DFT results

Compound  System  Functional  Remark  Maximum attractive force on the departing F atom [eV/Å]  Vertical distance risen by F at the point of strongest force [Å]  Angle between the flight direction and the surface normal as the F comes clear [°]  Lateral KE of the ejected F as it comes clear [eV]  Substrate kinetic energy as the fluorine atom escapes from the surface [eV]  Maximum atomic displacement in the slab as the F atom clears the surface [Å]
initially clean MgO(100) in which O is replaced by 2 F, 2.8 per square nanometre  recoil ejection of F from the surface, single trajectory, F bonded to 4 Mg atoms of the slab and 2.01 Å lower than the highest atom, given 17.41 eV of kinetic energy along the outward normal, 1.41 nm² supercell, T = 0 K  r²SCAN molecular dynamics  -  7.65  1.25  42  2.52  2.07  1.06
α-phase Al₂O₃(0001), bare before modification, O replaced by 2 F, 2.9 per nm²  recoil ejection of F from the surface, single trajectory, F bonded to 2 Al atoms of the slab and 0.32 Å lower than the highest atom, given 10.07 eV of kinetic energy along the outward normal, 1.37 nm² supercell, T = 0 K  r²SCAN molecular dynamics  the fragment may still share charge with the slab where its flight was stopped  3.90  0.80  12  0.11  0.68  0.69